DFT-r2SCAN gives orthorhombic TaNiB [Pnma] a total magnetic moment per atom of 0.00 μB per atom.

r²SCAN+rVV10 predicts that monoclinic As2O2S [P21/c] has an average volume per atom of 18.4 A^3/atom.

DFT-r2SCAN predicts that the (011) orthorhombic YB2C4 surface [Cmmm] has an electron work function of 2.68 eV.

r²SCAN+rVV10 predicts that CdAlSbSe [R3m] has a bulk modulus B of 55 GPa.

r²SCAN+rVV10 gives monoclinic SbAs2Se6 [C2/c] a spectral bandwidth of optical hyperbolicity of 0.00 eV, a CIELAB chroma of 4, a CIELAB L* of 75, an a* of -2, a CIE 1976 colour parameter b* of -3 and a smallest principal plasma frequency ħω_p of 1.40 eV.

DFT-HSE06 gives tetragonal RbCu2SiS2F3 [P-4] a total magnetic moment per atom of 0.00 μB per atom.

r²SCAN+rVV10 gives tetragonal Ba3Sn2O5S2 [P4/mmm] an average volume per atom of 17.8 A^3/atom.

DFT-r2SCAN gives PaS [Fm-3m] a total magnetic moment per atom of 0.40 μB per atom.